| Compound | Space group | System | Method | Remark | Result |
|---|---|---|---|---|---|
| C | Fd-3m, no. 227 | complex of a vacancy and a vacancy, charge 0, spin 1, about C2 symmetry, nucleus: C with 4 C at 1.54 to 1.56 Å, 4.4 Å from the atom with the most spin, mean of 2 alike | r2SCAN on HSE06 geometries | the ground state is unsure; may be spin-contaminated; in a test radical the isotropic part was over 25% off the all-electron value | isotropic ¹³C hyperfine coupling a -8.24 MHz; axial ¹³C hyperfine coupling b (A∥ = a + 2b) -1.37 MHz |
| 4H-SiC | - | yttrium replacing silicon, 4H polytype, charge 0, spin 1/2, on the quasi-cubic site of Si, about Cs symmetry, nucleus: C with 4 Si at 1.86 to 1.90 Å, 2.72 Å from the atom with the most spin, mean of 2 alike | HSE | - | isotropic ¹³C hyperfine coupling a 14.1 MHz; axial ¹³C hyperfine coupling b (A∥ = a + 2b) 6.86 MHz; net spin on the atom (in its Voronoi cell) 0.059 electrons; net s spin on the atom (in its PAW sphere) 0.003 electrons; net p spin on the atom (in its PAW sphere) 0.036 electrons |
| β-Si3N4 | P63/m | C on N's site next to a vacancy of N, charge -1, spin 1/2, on the N site with 3 Si at a mean 1.73 Å and the N site with 3 Si at a mean 1.74 Å, about Cs symmetry, nucleus: C with 3 Si at 1.78 Å, part of the defect, 2.87 Å from the atom with the most spin | DD-PBE0 on HSE06 geometries | - | isotropic ¹³C hyperfine coupling a -1.38 MHz; axial ¹³C hyperfine coupling b (A∥ = a + 2b) 0.80 MHz; net spin on the atom (in its Voronoi cell) 0.007 electrons |